Calculated properties

Cu1 Si2 (Fm3̄m) | LDA | volume: 14.4 Å³ per atom